Computed values

[ωB97M-V/C-PCM//B3LYP-D4] breaking of the Ti–O bond in the TiO₂ model compound Ti(OH)₃-OTi(OH)₃ by the HO₂⁻ ion (its O–O bond remaining unbroken) under aqueous conditions, with 3 extra explicit water molecules and 1 M etchant, route where the new group first attaches to the metal (remark: this method missed its lab check; the metal has fewer neighbors than in many solids, so may react far more easily than its film; the metal may hold too few waters; ωB97M-V's barriers on metals are below measured ones; forms with a further bridge, which can be much lower, were left out): Gibbs energy of activation at 25 °C taken as the largest increase from the reactants or any preceding minimum = 50.6 kJ mol⁻¹, lg(k/s⁻¹) per bond from Eyring theory at 25 °C and c(etchant) = 1 mol/L = 3.9
[harmonic transition-state theory on r2SCAN+rVV10//rev-vdW-DF2] reaction Co(tmeda)* → Co* + tmeda* on Si-terminated CoSi2(111) precovered with 16.1 Si per nm², 1.12 nm² cell, tmeda: tetramethylethylenediamine (remark: the same calculation in rev-vdW-DF2 missed its lab check on clean surfaces' barriers): log10 of the forward rate coefficient in s⁻¹ at 200 °C = 0.9, log10 of the forward rate coefficient in s⁻¹ at 300 °C = 3.4, log10 of the forward rate coefficient in s⁻¹ at 400 °C = 5.1, log10 of the reverse rate constant in s⁻¹ at 300 °C, per site at unit coverages = 9.0
[r2SCAN + T-matrix and Boltzmann transport] bixbyite In₂O₃, Zn_In, 1 × 10²⁰ cm⁻³ defects in the -1 charge state on C2 indium sites, excluding phonon scattering by free carriers (remark: this method missed its lab check on dopants that give free carriers): κ_lat at 300 K with the defects modeled as pure mass disorder = 13.2 W m-1 K-1
[harmonic transition-state theory on rev-vdW-DF2] the reaction RuCp2* → Ru(Cp)* + (Cp)* on Ru(0001) precovered with 1.3 (Cp) per nm², 1.59 nm² cell (remark: this method missed its lab check on clean surfaces' barriers; DFT didn't follow the whole path; may be too fast, as any rise to the separated fragments isn't counted): log10 of the forward rate coefficient in s⁻¹ at 200 °C = 0.1, log10 of the forward rate coefficient in s⁻¹ at 300 °C = 2.3, log10 of the forward rate coefficient in s⁻¹ at 400 °C = 3.8, log10 of the reactive sticking coefficient at 300 °C, neglecting site blocking by the layer = -8.0
[r2SCAN+rVV10] La₂Si₂O₇ with an amorphous structure, reaction La-O + H2O → La-OH + H-O of one molecule with one La-O bond, for one 2.16 Å La–O bond chosen for its low-energy transition state, attacked La coordinated by 6 O, leaving O by 3 La, La–O–La angles 127° and 138° to that bond (remark: a learned potential made the glass; other bonds change too): zero-point vibrational energy correction for the pre-reactive complex with respect to the separated molecule and glass = 0.12 eV
[DFT (LDA)] monoclinic P21/c phase of Hf₀.₇₅Zr₀.₂₅O₂ with 3.12% uncompensated vacancies on the O sublattice, zero external stress, random alloy modelled by one Hf₂₄Zr₈O₆₂ SQS (remark: not checked against measurements): relative energy with respect to the ferroelectric Pca2_1 phase = -36.1 meV per formula unit
[DFT-PBEsol] PdSi [Pnma], randomly distributed Pd vacancies, defect-to-lattice-site ratio 6.2:100, corresponding to 12% of the palladium positions (remark: a cell changed shape, which a film might not allow): density of states at the Fermi level = 0.28 states/(eV atom)
[RPBE+D4] interstitial B at the coincidence interface of Si-terminated CoSi2(111) with two sheets of graphene, one solute atom per 1.10 nm², matched at 3:7 surface cells, rotated by 10.9°, graphene strained by 0.1% and 0.1% (remark: not checked against measurements; an idealized interface, with no sites tried inside the graphene): segregation energy at the most stable site, relative to an interstitial site in bulk CoSi₂ (negative = favourable) = -1.74 eV
[r2SCAN+rVV10] freestanding GaTe monolayer with two adjacent Te vacancies in the same Te plane (remark: such values missed their lab check): (1-/2-) charge transition level above the VBM = 1.80 eV, (1-/2-) charge transition level below the CBM = 0.04 eV, defect level ε(-1/-2) with respect to the vacuum level = -3.73 eV
[DFT-HSE06] N on O's site in a stack of amorphous HfO2 between Pt(111) electrodes, 0.9 Å from the electrode's outer plane at interface 1, at a site bonded to 2 Hf + 1 Pt, 9.9×10¹³ per cm² (remark: one site in one model; the defect moves or rebonds away from this site; includes a wider rearrangement of the stack; its own relaxation would lower it; run without spin; not checked against measurements): defect formation energy, E_F set by the metal electrode, μ from the total energies of the N₂ and O₂ molecules = 3.10 eV
[DFT (LDA)] wurtzite AlN with Ca on 8.33% of the cation sites and Zr on 8.33% of the cation sites, (0001) film at +1% biaxial strain, one quasi-random Al40Ca4Zr4N48 cell (remark: not checked against measurements): static dielectric tensor component ε_11 = ε_22 at constant strain (3 ∥ c) = 9.52, κ_33 (static, fixed strain) = 12.23
[LAK on r2SCAN geometries] amorphous In-Ga-Zn oxide (In:Ga:Zn = 4:1:1), O atom (bonded to 3 In and 1 Zn; to 2 In and 1 Zn without the defect; 3.86 Å from the defect) at an O vacancy holding one H (charge +1; as H on metal; the missing O was bonded to 3 In and 1 Zn; nearest metals Zn at 1.9 Å, In at 2.1 Å, In at 2.2 Å, In at 2.4 Å and In at 3.6 Å) (remark: such values missed their lab check; a learned potential made the glass): ¹⁷O quadrupole coupling C_Q (eQV_zz/h) = -1.73 MHz